First-principles data

sphalerite-type GaN with Ca and Nb occupying 16.7% and 8.33% of the cation sublattice, respectively, cell and ions relaxed to zero stress, single Ga36Ca8Nb4N48 SQS cell by GGA-PBEsol (remark: not checked against measurements) => lattice constant a 4.643 Å
layered hexagonal (held flat) AlN with Ca on 16.7% of the cation sites and Ti on 16.7% of the cation sites, clamped to the wurtzite phase's (0001) plane at -2% biaxial strain, one quasi-random Al32Ca8Ti8N48 cell by r²SCAN (remark: not checked against measurements) => lattice constant a 3.189 Å, lattice constant c 4.701 Å
sphalerite-type Al0.75Sc0.25N with Zn and Zr occupying 8.33% and 8.33% of the cation sublattice, respectively, cell and ions relaxed to zero stress, single Al28Sc12Zr4Zn4N48 SQS cell by DFT-LDA (remark: not checked against measurements) => lattice constant a 4.520 Å
Pca2₁ ZrO2 with Mg on 6.25% and W on 6.25% of the cation sites, cell and ions relaxed to zero stress, single Zr28Mg2W2O64 SQS cell by r²SCAN (remark: not checked against measurements) => lattice constant a 5.280 Å, lattice constant b 5.047 Å, lattice constant c 5.083 Å
12.5 cat% Al-doped polar orthorhombic ZrO2 (Pca21) with charge-compensating vacancies on 3.12% of the oxygen sites and dopants sequentially filling neighboring cation layers perpendicular to the c axis, fully relaxed Zr28Al4O62 supercell by r²SCAN+rVV10 (remark: not checked against measurements; the polar phase is strongly distorted) => lattice constant a 5.251 Å, lattice constant b 5.036 Å, lattice constant c 5.047 Å
beryllium- and germanium-codoped wurtzite GaN, with 25% and 25% of cation sites occupied, respectively, cell and ions relaxed to zero stress, single Ga24Be12Ge12N48 SQS cell by r²SCAN+rVV10 (remark: not checked against measurements) => lattice constant a 3.079 Å, lattice constant c 5.016 Å
rock salt Al0.67Sc0.33N with Mg on 4.17% of the cation sites and Si on 4.17% of the cation sites, stress-free, one quasi-random Al28Sc16Si2Mg2N48 cell by r²SCAN+rVV10 (remark: not checked against measurements) => lattice constant a 4.217 Å
layered hexagonal (held flat) AlN with P on 2.08% of the anion sites, fully relaxed Al48PN47 supercell by r²SCAN+rVV10 (remark: not checked against measurements) => lattice constant a 3.304 Å, lattice constant c 4.177 Å